formula & space group & theory & remark & result \\
\hline
La3PdGa5O14 & P321 & r2SCAN & - & average electron effective mass 6.00 m_e \\
Bi2AgSr & I4/mmm, tetragonal & r²SCAN+rVV10 & metallic, and in good metals electrons carry most of the heat & Pugh's ductility index (B/G) 2.41; longitudinal sound velocity 2.68 km s⁻¹; sound velocity vT (shear mode) 1.39 km s⁻¹; average sound speed v_avg 1.55 km s⁻¹; TD 151 K; minimum phonon thermal conductivity 0.32 W/m-K \\
CuSn2 & Pnma & r2SCAN & - & electronic density of states N(EF) with SO coupling 0.37 per eV per atom \\
α-AgMgSb & - & r2SCAN & - & calculated density 6.27 g/cc \\
C12H14N2O3S & P-1, triclinic & r²SCAN+rVV10 & - & Pugh's ductility index (B/G) 2.41; longitudinal sound velocity 3.71 km s⁻¹; sound velocity vT (shear mode) 1.92 km s⁻¹; average sound speed v_avg 2.14 km s⁻¹; TD 305 K; minimum phonon thermal conductivity 0.96 W/m-K \\
ZnFe4Y & F-43m, cubic & r2SCAN & - & minimum Fe–Fe interatomic distance 2.50 Å; nearest-neighbour Fe–Zn distance 2.94 Å; nearest-neighbour Y–Fe distance 2.94 Å \\
GaZn8 & I4/mmm, tetragonal & r2SCAN & - & avg. Bader vol. (Zn) 14.4 Å^3; avg. Bader vol. (Ga) 16.5 Å^3 \\
NiNSe & P21/c & r²SCAN+rVV10 & - & atomic volume 17.3 A^3/atom \\
Al2AuRu & P4/mmm, tetragonal & r2SCAN & - & C11 278 GPa; C12 149 GPa; C13 133 GPa; C33 280 GPa; C44 93.0 GPa; C66 95.2 GPa \\
Mg5Ag4Ga4 & I4/m & r2SCAN & - & nearest-neighbour Ag–Ga distance 2.68 Å; nearest-neighbour Mg–Ag distance 2.71 Å \\
Cu2AgAu & Cm & r2SCAN & - & 3d-projected electron count per Cu site in the occupied bands 9.8; centroid of the occupied Cu 3d PDOS (EF = 0) -2.62 eV; 4d-projected electron count per Ag site in the occupied bands 9.9; centroid of the occupied Ag 4d PDOS (EF = 0) -5.08 eV; 5d-projected electron count per Au site in the occupied bands 9.7; centroid of the occupied Au 5d PDOS (EF = 0) -4.86 eV \\
Sc4PSe2S & P2/m & r2SCAN & - & atomic volume 19.3 A^3/atom \\
Ni2Nb3Si & Fd-3m, cubic & r2SCAN & - & unscreened intraband plasma energy 1.71 eV; lowest plasmon excitation energy 20.09 eV; solar-weighted absorptance of an optically thick sample 38 %; daylight transmission at 10 nm thickness 19 %; average interband ε₂ between 800 and 2500 nm 63 \\
BiMnO3 & Cc & r²SCAN+U & - & Mn quadrupolar coupling magnitude 11.2 MHz; highest pure quadrupole resonance frequency of manganese 3.12 MHz \\
AuZr4C2P & P-6m2, hexagonal & r2SCAN & - & nearest-neighbour Zr–C distance 2.34 Å; nearest-neighbour Zr–P distance 2.65 Å; nearest-neighbour Zr–Au distance 2.92 Å \\
BiWO4 & Cmcm & r²SCAN+U & - & slope of ln(magnetic moment) vs. ln(volume) 0.63; bulk modulus of elasticity 129 GPa \\
Co6Ge5 & C2/m & r2SCAN & - & mean net atomic charge of Co from Bader analysis -0.06 e; mean net atomic charge of Ge from Bader analysis 0.08 e \\
Ru2CaAsP & I4mm, tetragonal & r2SCAN & - & real part ε1 of the complex permittivity for 633 nm light 7.1; imaginary part of the dielectric constant at a wavelength of 633 nm 17 \\
YMgSi3 & Cmcm & r2SCAN & - & E_form -0.33 eV/atom \\
LiNaCsAs & P2_1/m, monoclinic & r²SCAN+rVV10 & - & electron density-of-states effective mass 0.20 m_e; electron effective density of states (Nc) at 300 K 2.3e+18 per cm³; energy separation between the two lowest conduction bands 0.62 eV; effective mass of a hole (m*h) 0.85 m_e; hole DOS effective mass 2.6 m_e; effective valence band density of states (300 K) 1e+20 per cm³ \\
C26H31NO3 & P1 & r²SCAN+SOC & - & spin-splitting energy ΔE (VB) 1 meV; conduction-band spin splitting 0.00 meV \\
AlPt2MgSr2 & Ibam, orthorhombic & r2SCAN & - & 5d-projected electron count per Pt site in the occupied bands 9.4; centroid of the occupied Pt 5d PDOS (EF = 0) -3.35 eV; 3p-projected electron count per Al site in the occupied bands 2.3; centroid of the occupied Al 3p PDOS (EF = 0) -3.62 eV \\
ZnPd5La2 & I4mm, tetragonal & r2SCAN & - & real part ε1 of the complex permittivity for 633 nm light -0.74; imaginary part of the dielectric constant at a wavelength of 633 nm 16 \\
CuPb2Li2B4O10 & C2/c, monoclinic & r²SCAN+U & - & m(Cu) 0.71 μB \\
RePO3Cl6 & P2_1/c, monoclinic & r²SCAN+rVV10 & - & nearest-neighbour P–O distance 1.48 Å; nearest-neighbour Re–O distance 1.68 Å; nearest-neighbour P–Cl distance 1.97 Å; nearest-neighbour Re–Cl distance 2.29 Å \\
C4H6O4 & P2_1/c, monoclinic & r²SCAN+rVV10 & - & energy separation ΔE to the next valence band 0.00 eV \\
Co5MnTi4 & P4/mmm, tetragonal & r2SCAN & - & resistivity–mean free path product along the worst axis 21.1 ×10⁻¹⁶ Ω m²; spin polarization of the current 58 % \\
VO5As & Pnma, orthorhombic & r2SCAN & - & 3d-projected electron count per V site in the occupied bands 2.9; vanadium 3d band centre (filled states only, valence band top at zero) -3.51 eV; 4s-projected electron count per As site in the occupied bands 0.5; arsenic 4s band centre (filled states only, valence band top at zero) -8.67 eV; 4p-projected electron count per As site in the occupied bands 1.1; arsenic 4p band centre (filled states only, valence band top at zero) -4.87 eV \\
Ag2Ca5Ge & I4/mcm, tetragonal & r2SCAN & - & reflectivity for light of wavelength 450 nm 48 %; reflectivity for light of wavelength 550 nm 58 %; reflectivity for light of wavelength 633 nm 59 %; reflectivity for light of wavelength 650 nm 60 % \\
Sc2Fe2Ga2C & C2/m & r2SCAN & - & electric field gradient Vzz at Sc 2.19 ×10²¹ V/m²; asymmetry parameter η of the Sc EFG tensor 0.76; Sc quadrupolar coupling magnitude 11.6 MHz; highest pure quadrupole resonance frequency of scandium 2.34 MHz; electric field gradient Vzz at Fe -5.45 ×10²¹ V/m²; asymmetry parameter η of the Fe EFG tensor 0.15 \\
Mn2MgAg2O6 & R-3, rhombohedral & r²SCAN+U & - & magnetization 0.55 T \\
FeBaN2 & C2/c, monoclinic & r2SCAN & - & electronic DOS at the Fermi energy 0.24 per eV per atom \\